Simulation summary

orthorhombic Gd2NiZn3 (Pmm2) was studied in rMS-RPBEl, where its net magnetic moment μ equals 2.49 Bohr magnetons per atom.

Within MS-PBEl, CrMoB4 (P6/mmm) is found to have a net magnetic moment μ of 0.35 Bohr magnetons per atom.

Within rVV10, A15 V3Ga (Pm-3n) (remark: doubtful) is found to have a net magnetic moment μ of 0.09 Bohr magnetons per atom.

Within optB88-vdW, orthorhombic KVHFBr2 (Pmmm) (same cell size and shape as KVHFCl2) is found to have a net magnetic moment μ of 0.33 Bohr magnetons per atom.

Within r²SCAN, monoclinic ordered MnP0.25As0.75 (Pm) (+3.6% uniaxial deformation along [001], cell otherwise fixed) is found to have a net magnetic moment μ of 1.14 Bohr magnetons per atom.

Within PBEsol, tetragonal NaLi2MoO4 (I-4) is found to have a net magnetic moment μ of 0.12 Bohr magnetons per atom.

Within PBEsol, tetragonal Ru2Co11NiZn2 (I4/mmm) (+2% (001) biaxial strain, out-of-plane dimension fixed) is found to have a net magnetic moment μ of 0.88 Bohr magnetons per atom.

tetragonal UCo2Ge2 (I4/mmm) was studied in HSE06, where its net magnetic moment μ equals 1.09 Bohr magnetons per atom.

MnAu4Cd3 (I4/mmm) (on the lattice of MnAu4Zn3) was studied in r²SCAN, where its net magnetic moment μ equals 0.50 Bohr magnetons per atom.

orthorhombic Ru2Ni3Ag3 (Pmm2) was studied in HSE12, where its net magnetic moment μ equals 0.88 Bohr magnetons per atom.

MgMnCu4Cd2 (P4/mmm) was studied in AM05, where its net magnetic moment μ equals 0.00 Bohr magnetons per atom.

hexagonal URhIn (P-62m) was studied in HSE12, where its net magnetic moment μ equals 0.81 Bohr magnetons per atom.